Computed values

| Compound | Symmetry | System | Method | Remark | Result |
|---|---|---|---|---|---|
| CoTiO3 | R-3 | (0001) surface, 13.8 Å film | GGA-PBEsol | - | nearest-neighbor distance averaged over all atoms 1.887 Å; film thickness (nucleus to nucleus) 12.12 Å; shortest interatomic distance 1.824 Å |
| Ca2Ag6Zn | P-3m1 | Cu substituting for Ag, 1 in 18 | HSE | - | DOS near EF (about ±0.4 eV) 0.296 states/eV per atom |
| PtCuAl | P-3m1 | (11-20) surface, 6.4 Å film | GGA-PBEsol | - | γ_surf 1.56 J/m2 |
| Mg6TeSe5 | C2/m | - | r²SCAN | doubtful | mh* (harmonic average over directions) 0.661 mₑ |
| iron diboride | - | (10-10) film, about 10 Å thick, with Mn for the outermost Fe | GGA-PBEsol | - | nearest-neighbor distance averaged over all atoms 1.827 Å; thickness between the outermost atoms 7.772 Å; substituent–host NN distance in the slab 2.014 Å |
| lutetium tantalate | C2/m | - | MACE-MPA-0 (machine-learned potential) | - | lowest zone-centre optic mode frequency (negative when imaginary) 54.05 cm^-1 |
| BaRhTeO6 | P312 | (11-20) surface, 10.5 Å film | HSE | - | theoretical Eg^dir 2.418 eV |
| Ru2NiAg | Cmmm | Cu_Ag, 1 in 9 | MACE-MPA-0 (machine-learned potential) | - | substitutional energy -0.91 eV |